Calculated properties

Q: What does r2SCAN ΔSCF on r2SCAN+rVV10 geometries give for a surface Mo atom (bonded to 2 O and 10 Mo, and to Cl of the adsorbate; 1.1 Å below the adsorbate-free surface's top heavy atom; one of 2 alike) beside reacted WCl5 (split into Cl4W (on Mo and O) and Cl (on Mo)) on Mo(110) slab with a p(2×1) array of O adatoms in threefold-coordinated hollows (½ monolayer) (coverage 0.89 × 10¹⁴ cm⁻²) (remark: its lab check passed, but had no case like this; other products may be lower)?
A: The BE(Mo 3d5/2) relative to the Fermi edge with single-line experimental calibration is 228.30 eV, the Mo 3d5/2 core-level shift with respect to the substrate line is 0.40 eV, the initial-state Mo 3d5/2 chemical shift referenced to the substrate signal is 0.47 eV and the final-state term of ΔE<sub>B</sub>(Mo 3d5/2) relative to the substrate peak is -0.07 eV.

Task: estimate the r2SCAN ΔSCF on r2SCAN+rVV10 geometries result for a Mo atom (bonded to 6 C) of intact adsorbed Mo(CO)6 on bare hexagonal La<sub>2</sub>O<sub>3</sub>(0001) surface (coverage 0.83 × 10¹⁴ cm⁻²) (remark: its lab check passed, but had no case like this; its calibration, in a metal, may not carry over; a bond of the surface opens; a little less sure, as it converged slowly; less sure for a transition metal in a compound).
Answer: Mo 3d5/2 core-level binding energy (CLBE, from the surface's pre-adsorption vacuum level, aligned to one measured peak) 232.66 eV